First-principles data

1. SiC (No. 186), substitutional Ge on the Si site at the C core of the basal 90° Shockley partial dislocation, 4H polytype, Burgers vector 1/3⟨1-100⟩, line along ⟨11-20⟩, glide plane (0001), core structure: glide set, with the single-period reconstruction, one defect per 12.3 Å of line: r2SCAN nearest-neighbor distance of Ge in bulk, q = 0 1.95 angstrom, Löwdin charge of Ge in the bulk, charge state 0 0.89 e, relaxation volume in the bulk, charge state 0 3.0 Å3